K3Sr2IrO6 (space group C2/m) by DFT-r2SCAN => heat of formation -1.88 eV per atom
SrHgSe2O6 (space group P21/c, No. 14) by DFT-r2SCAN => magnetic moment 0.00 Bohr magnetons per atom